Calculated properties

Q: What does VASP (PBEsol with hybrid band edges) give for GaP (dopant: Zn, doping density: 10^18.5/cm³, growth: 900 °C at anion share 0.5)?
A: The decimal logarithm of the hole number density per cubic centimetre is 18.35, the acceptor ionisation energy is 0.0451 eV, the log₁₀ of the concentration of compensating charges in cm⁻³ is 16.04, the log10 dopant solubility [cm^-3] is 19.90 and the dopant chemical potential relative to saturation is -0.442 eV.

Q: What does VASP (PBEsol with hybrid band edges) give for SnSe (dopant: Na, doping density: 10^19.9/cm³, growth: 500 °C at anion share 1)?
A: The decimal logarithm of the hole number density per cubic centimetre is 19.90, the acceptor ionisation energy is 0.00163 eV, the log₁₀ of the concentration of compensating charges in cm⁻³ is 15.71, the log10 dopant solubility [cm^-3] is 20.05 and the dopant chemical potential relative to saturation is -0.0575 eV.

Q: What does our DFT code (r²SCAN) give for Ag-doped (10^19.6 cm⁻³) SnS alloyed with 50% SnSe and grown at 650 °C with an anion share of 1?
A: The decimal logarithm of the hole number density per cubic centimetre is 20.34, the log₁₀ of the concentration of compensating charges in cm⁻³ is 15.86 and the dopant chemical potential relative to saturation is -0.0942 eV.

Q: What does VASP (PBEsol with hybrid band edges) give for 4H-SiC grown at T = 2100 °C with anion share 1 and doped with Al to 10^20.3 cm^-3?
A: The decimal logarithm of the hole number density per cubic centimetre is 17.93 and the dopant chemical potential relative to saturation is 0.0484 eV.

Q: What does VASP (PBEsol) give for ZnTe, doped with 10^16.3 cm⁻³ Li and 10^20.7 cm⁻³ S, grown at 770 °C with anion share 1?
A: The decimal logarithm of the hole number density per cubic centimetre is 19.00, the log₁₀ of the concentration of compensating charges in cm⁻³ is 13.19 and the dopant chemical potential relative to saturation is 0.0545 eV.

Q: What does HSE (25% exact exchange in Si, 33% in Ge) defect energies with mass action give for SiGe alloy (Ge fraction: 25%, dopant: Ga, doping level: 10^19.5/cm³, growth temperature: 600 °C)?
A: The decimal logarithm of the hole number density per cubic centimetre is 19.50 and the dopant chemical potential relative to saturation is 0.121 eV.

Task: estimate the DFT code (r²SCAN) result for SnS (dopant: Na, doping density: 10^19.95/cm³, growth: 700 °C at anion share 1).
Answer: decimal logarithm of the hole number density per cubic centimetre 20.44, log₁₀ of the concentration of compensating charges in cm⁻³ 15.59 and dopant chemical potential relative to saturation -0.274 eV

Q: What does VASP (PBEsol) give for GaAs, doped with 10^17.44 cm⁻³ Zn, grown at 600 °C with anion share 0.4 and 10^−4 bar of hydrogen, annealed at 600 °C?
A: The decimal logarithm of the hole number density per cubic centimetre is 17.40, the acceptor ionisation energy is 0.0212 eV and the dopant chemical potential relative to saturation is -0.864 eV.